{"formula": "SrCaSn", "sg": "Pnma, no. 62", "xc": "r2SCAN meta-GGA", "electronic dielectric permittivity εel (r2SCAN meta-GGA)": 13.09}
{"formula": "Ca26HgO27", "sg": "Fm-3m, no. 225", "xc": "r²SCAN0", "volumetric mass density [g/cm^3]": 3.77, "signed distance to the hull of all other phases (positive above) [meV per atom]": 11}
{"formula": "RbCaVO4", "sg": "P21/m, no. 11", "xc": "r2SCAN meta-GGA", "net spin moment [μB/atom]": 0.00}
{"formula": "Hf15SiO32", "sg": "Im-3m, no. 229", "xc": "r2SCAN meta-GGA", "net spin moment [μB/atom]": 0.00}
{"formula": "Mg5Rh3", "sg": "I4/mmm", "xc": "r2SCAN meta-GGA", "formation enthalpy [eV per atom]": -0.43}
{"formula": "Dy3CrO6", "sg": "R-3, no. 148", "case": "element: Cr", "xc": "PBEsol+U+V (U and V by linear response)", "remark": "4f moments left out", "highest PBEsol+U+V on-site magnetic moment [μ_B]": 2.57}
{"formula": "Li2CuIn2", "sg": "R-3m", "xc": "r2SCAN meta-GGA", "V/N [Å3/atom]": 17.0}
{"formula": "Hf5PdSb3", "sg": "P63/mcm, no. 193", "xc": "r2SCAN meta-GGA", "net spin moment [μB/atom]": 0.00}
{"formula": "HoPtIn", "sg": "P-62m, no. 189", "case": "(20-21) face", "xc": "r2SCAN meta-GGA", "surface energy per unit area [J m-2]": 1.25}
{"formula": "FePd2", "sg": "I4/mmm", "xc": "r2SCAN meta-GGA", "V/N [Å3/atom]": 14.2}
{"formula": "Hf3GaC", "sg": "Pm-3m, no. 221", "xc": "r2SCAN meta-GGA", "V/N [Å3/atom]": 17.4}
{"formula": "BaCu9Sn4", "sg": "I4/mcm, no. 140", "case": "(001) face", "xc": "RPBE", "RPBE E_ads(CO2, molecular) [eV]": -0.14}
{"formula": "BiAsO4", "sg": "I41/amd", "case": "(310) surface", "xc": "r2SCAN meta-GGA", "surface energy per unit area [J m-2]": 0.55}
{"formula": "CaHf3N4", "sg": "R-3m, no. 166", "case": "(0001) face", "xc": "r2SCAN meta-GGA", "workfunction [eV]": 3.33}
{"formula": "Hf3AlN", "sg": "Cmcm, no. 63", "xc": "r²SCAN+rVV10", "net spin moment [μB/atom]": 0.00}
{"formula": "Fe3Ga2Si4", "sg": "Cmcm, no. 63", "xc": "r2SCAN meta-GGA", "B0 [GPa]": 188}